oxygen vacancy in amorphous mixed Ga–Zn oxide, metal ratio Ga:Zn = 1:5, mean over sites, Fermi level at the conduction band minimum, against ½O2; HISS (remark: a learned potential made the glass; not checked against measurements); formation energy of the defect in the +2 charge state 5.19 eV; formation energy of the defect in the 0 charge state 3.85 eV
amorphous InGaZnO4 quenched at 3 K/ps, Zn atom (bonded to 4 O; 3.98 Å from the defect) at interstitial H (charge -1; as a hydroxyl; nearest metals Ga at 2.4 Å, Ga at 2.5 Å, Zn at 2.5 Å, Ga at 2.8 Å and In at 2.8 Å); DFT (r2SCAN) (remark: not checked against measurements; a learned potential made the glass; the structure isn't a minimum in HSE06; metals trap two of the electrons, and in HSE06 such forms are almost never as stable as charge +1; includes a lasting rearrangement of the glass; without the cell's charged background, about 0.2 eV higher per unit of positive charge; with the core hole its sign may differ); initial-state chemical shift of the Zn 1s binding energy from its mean in the defect-free film 0.23 eV; initial-state zinc 1s core-electron binding energy minus that of the same atom without the defect 0.11 eV
an extra Cu atom in borophosphosilicate glass with three B and two P to 14 Si, charge -1, Fermi level at mid-gap, mean over cells' lowest sites; PBEsol on r2SCAN geometries (remark: not checked against measurements; the glass is a bond-switching model); E_sol vs. bulk Cu 3.04 eV; dissolution energy with respect to a free Cu atom -1.03 eV
t-HfO2, Bi atom occupying a Hf lattice site (Bi_Hf), with the pure elements as reservoirs; hybrid DFT (HSE06) (remark: a hybrid suits this metal reservoir poorly; not checked against measurements); defect formation energy with EF halfway between the VBM and CBM 7.92 eV; most stable charge state with the Fermi level at midgap -1 e; defect formation energy of the +1 charge state for EF at the valence band edge 6.79 eV; defect formation energy of the -1 charge state for EF at the valence band edge 11.08 eV